{"formula": "AlB2-type HfB2", "sg": "#191", "case": "Ni atom occupying a Hf lattice site, 1-in-8 replacement", "xc": "r²SCAN", "substitution energy [eV]": 4.7}
{"formula": "Cu2CdGeS2Te2", "sg": "#42", "case": "O atom occupying a S lattice site, 1-in-8 replacement", "xc": "GGA-PBEsol", "substitution energy [eV]": -0.5}
{"formula": "La2Au4GaGe3", "sg": "P-4m2", "case": "Si substituting for Ga, 1 in 4", "xc": "HSE", "substitution energy [eV]": 0.5}
{"formula": "Ti8Co3Ag", "sg": "#123", "case": "Cd atom occupying an Ag lattice site, 1-in-4 replacement", "xc": "r²SCAN", "remark": "doubtful", "substitution energy [eV]": -0.1}